DFT results

Compound  Symmetry  System  Functional  Average distance from each atom to its closest neighbor [Å]  Minimum distance from O to its nearest neighbors [Å]  Largest O–ligand distance in the first coordination shell [Å]
tetragonal BaTiO3  P4mm  -3% uniaxial strain along [001], other dimensions held  GGA-PBE  2.098  1.838  2.004